{"formula": "Si0.5Ge0.5(100)-(2×1), with one H on each dimer atom", "case": "surface Ge atom (bonded to H and 2 Ge; 0.3 Å above the adsorbate-free surface's top heavy atom) beside intact adsorbed 1,3-dimethylimidazol-2-ylidene, coverage 0.82 per nm²", "xc": "r²SCAN ΔSCF on r²SCAN+rVV10 geometries", "remark": "one random arrangement of the alloy; a 3p hole stands in for the 3d one; at best metastable, as a reacted form is lower; a bond of the surface opens", "core-level Ge 3d5/2 binding energy (from the vacuum level of the adsorbate-free surface, calibrated to one measured line) [eV]": 32.85, "core-level Ge 3d5/2 binding-energy shift (relative to the substrate's own line) [eV]": -0.79, "initial-state part of the Ge 3d5/2 shift (relative to the substrate's own line) [eV]": -0.93, "final-state (screening) part of the Ge 3d5/2 shift (relative to the substrate's own line) [eV]": 0.14}
{"formula": "amorphous In-Ga-Zn-O (In:Ga:Zn = 1:3:6)", "case": "O atom (bonded to 2 In, 1 Ga and 1 Zn; 3.58 Å from the defect) at interstitial H (charge +1; as a hydroxyl; nearest metals Ga at 2.3 Å, Zn at 2.5 Å, In at 2.6 Å, In at 2.9 Å and Ga at 2.9 Å)", "xc": "r2SCAN", "remark": "not checked against measurements; a learned potential made the glass; without the cell's charged background, about 0.2 eV higher per unit of positive charge; with the core hole its sign may differ", "initial-state O 1s binding-energy shift (relative to its element's mean in the defect-free film) [eV]": 1.00, "initial-state O 1s binding-energy shift (relative to the same atom without the defect) [eV]": 0.34}